C2CaCoOs in #119
functional: HSE06
theoretical bandgap energy: 0.00 eV

HfIrGa5 in P4/mmm
functional: r²SCAN+D3(BJ)+SOC
DOS within ~0.2 eV of E_F: 0.341 states/eV per atom

Nb6ZnBi2 in P-62m
functional: r2SCAN
average volume per atom: 19.6 Å³/atom

Ag6AlZr in #123
functional: r2SCAN
ρ: 8.902 g/cm³
nearest-neighbor distance averaged over all atoms: 2.848 Å
unit cell dimension a: 4.845 Å
lattice parameter c: 6.082 Å
mean Ag-site bond distance (CN = 12): 2.985 Å

Cs2I5Sc in #123, +0.75% uniaxial strain along [001]
functional: optB86b-vdW
remark: doubtful
directionally averaged hole effective mass (harmonic mean): 0.955 m_0

CaInF6 in Fm-3m
functional: r²SCAN+D3(BJ)
theoretical bandgap energy: 0.00 eV

Al5Ni3 in #12
functional: PET-OMat-S (machine-learned potential)
remark: without LO-TO splitting
top zone-centre optical mode: 376 cm⁻¹

FeRhTaTi in #216
functional: BLYP
magnetic moment: 0.34 μB/atom

C6H8Cl2N2Ni in #13
functional: rVV10
m_e*: 2.07 m_0

BSiAsN4 in R3
functional: N12
m_e*: 1.02 m_0

Se2TeTi in #6, +2.4% uniaxial strain along [100]
functional: r²SCAN+D3(BJ)
remark: doubtful: the average over energy may be far from the value at the Fermi level itself, and can even change the other way
DOS within ~0.2 eV of E_F: 0.174 states/eV per atom

CdPdPt4Sb in #123
functional: PBEsol
average volume per atom: 17.0 Å³/atom

GaInO6W in #163
functional: LDA
remark: doubtful
directionally averaged hole effective mass (harmonic mean): 2.008 m_0

CSe2 in #60
functional: rVV10
theoretical bandgap energy: 1.69 eV

CoNi5 in #65
functional: BEEF-vdW
DOS within ~0.2 eV of E_F: 1.361 states/eV per atom
degree of spin polarisation around E_F: -78.11 %
largest local spin magnetic moment μ_spin: 1.722 μB

cubic LaMn7O12
functional: PBEsol+DMFT
maximum dynamically screened moment of a d shell in the paramagnetic state: 3.960 μB
largest instantaneous d-shell moment m_inst: 4.038 μB

AlCuRu2 in #123
functional: PBEsol
unit cell dimension a: 4.143 Å
lattice parameter c: 2.975 Å
ρ: 9.516 g/cm³
nearest-neighbor distance averaged over all atoms: 2.550 Å

La2Pt in Pnma
functional: TPSS
remark: doubtful: it includes the strain energy of another functional's geometry
ΔE_f: -0.74 eV per atom

CdGa2Hf in #123
functional: LDA
DOS within ~0.2 eV of E_F: 0.328 states/eV per atom
average v_F: 7.545 10⁵ m/s

Al3GaBP5 in Cm, -1% uniaxial strain along [001]
functional: r2SCAN
average volume per atom: 18.4 Å³/atom

Co4CuPd in #174
functional: PBEsol
DOS within ~0.2 eV of E_F: 0.935 states/eV per atom
degree of spin polarisation around E_F: -69.20 %
largest local spin magnetic moment μ_spin: 1.725 μB
magnetocrystalline anisotropy energy (positive for an easy axis): 0.047 meV atom⁻¹
MAE per unit volume (positive for easy-axis anisotropy): 0.658 MJ/m³
orbital magnetic moment of the most magnetic element: 0.074 μB

ordered LaGe0.25Si0.75 in #25, +1.5% biaxial strain in the (001) plane
functional: HISS
DOS within ~0.2 eV of E_F: 0.644 states/eV per atom
strain energy: 6.228 meV atom⁻¹
mean in-plane stress (negative in compression): 2.523 GPa

Al2CoPt2 in #44
functional: r2SCAN
ΔE_f: -0.50 eV per atom

Co4MnTe6 in #148, -2% biaxial strain in the (0001) plane
functional: PET-OMat-S (machine-learned potential)
remark: not the ground state
strain energy: 5.218 meV atom⁻¹
mean in-plane stress (negative in compression): -2.147 GPa